The metal atom (of those within 4 Å) whose 1s level changes most at interstitial H (charge +1) in amorphous In-Ga-Zn oxide (In:Ga:Zn = 5:1:3) was studied in r²SCAN ΔSCF (remark: not checked against measurements; a learned potential made the glass; some sites aren't minima in HSE06; some sites include a lasting rearrangement of the glass), where its scatter (1σ) of the core-level In 3d binding-energy shift (over 14 sites where that is In) equals 0.23 eV and its scatter (1σ) of the core-level Zn 2p binding-energy shift (over 8 sites where that is Zn) equals 0.15 eV.
A metal with a share of the trapped electrons at interstitial H (charge -1; with two electrons trapped on metals) in indium gallium oxide (amorphous, 1 In per 1 Ga) was studied in LAK ΔSCF on r²SCAN geometries (remark: not checked against measurements; a learned potential made the glass; some sites may ionize in a larger cell; some sites aren't minima in HSE06; most sites include a lasting rearrangement of the glass; most sites are probably less stable than at charge +1), where its scatter (1σ) of the core-level In 3d binding-energy shift (over 47 sites where that is In) equals 0.26 eV.
Within r²SCAN ΔSCF, a metal with a share of the trapped electrons at an O vacancy holding one H (charge -1; with two electrons trapped on metals) in amorphous In-Zn oxide (In:Zn = 1:3) (remark: not checked against measurements; a learned potential made the glass; most sites may ionize in a larger cell; some sites aren't minima in HSE06; some sites include a lasting rearrangement of the glass; most sites are probably less stable than at charge +1) is found to have a scatter (1σ) of the core-level In 3d binding-energy shift (over 21 sites where that is In) of 0.20 eV and a scatter (1σ) of the core-level Zn 2p binding-energy shift (over 25 sites where that is Zn) of 0.22 eV.
The nearest metal to an H on metal at an O vacancy holding one H (charge +1) in amorphous In-Ga-Zn oxide (In:Ga:Zn = 5:1:6) was studied in r²SCAN ΔSCF (remark: not checked against measurements; a learned potential made the glass; some sites include a lasting rearrangement of the glass), where its scatter (1σ) of the core-level In 3d binding-energy shift (over 7 sites where that is In) equals 0.11 eV and its scatter (1σ) of the core-level Zn 2p binding-energy shift (over 8 sites where that is Zn) equals 0.12 eV.
A metal with a share of the trapped electrons at an O vacancy holding one H (charge -1; with two electrons trapped on metals) in a-InGaZnO (In:Ga:Zn = 1:1:4) was studied in LAK ΔSCF on r²SCAN geometries (remark: not checked against measurements; a learned potential made the glass; most sites may ionize in a larger cell; some sites include a lasting rearrangement of the glass; most sites are probably less stable than at charge +1), where its scatter (1σ) of the core-level In 3d binding-energy shift (over 15 sites where that is In) equals 0.28 eV and its scatter (1σ) of the core-level Zn 2p binding-energy shift (over 14 sites where that is Zn) equals 0.20 eV.
The nearest metal to an H on metal at an O vacancy holding two H (charge +2) in amorphous In2O3 was studied in r²SCAN ΔSCF (remark: not checked against measurements; a learned potential made the glass), where its scatter (1σ) of the core-level In 3d binding-energy shift (over 7 sites where that is In) equals 0.18 eV.
Within r²SCAN ΔSCF, the nearest metal to an H on metal at an O vacancy holding one H (charge -1; with two electrons trapped on metals) in amorphous InGaZnO4 generated with a cooling rate of 3 K/ps (remark: not checked against measurements; a learned potential made the glass; some sites may ionize in a larger cell; most sites are probably less stable than at charge +1) is found to have a scatter (1σ) of the core-level In 3d binding-energy shift (over 6 sites where that is In) of 0.32 eV.